First-principles data

Mg4Rh8Al3Si (No. 221)
functional: r2SCAN
lattice constant a: 6.015 Å
density: 7.854 g/cm³
mean distance to the nearest neighbour: 2.586 Å

Ge4SeS3 (No. 8)
functional: r²SCAN+rVV10
lattice constant a: 9.097 Å
lattice constant b: 7.026 Å
lattice constant c: 7.594 Å
density: 3.977 g/cm³
mean distance to the nearest neighbour: 2.430 Å